orthorhombic vanadia in #59, tellurium replacing vanadium, 1 in every 8 substituted / r2SCAN / M_tot per cell: 1 μ_B
VAgF6 in #148, neutral vacant fluorine site, 32-site supercell / WC / M_tot per cell: 1 μ_B / maximum local spin moment: 0.732 μ_B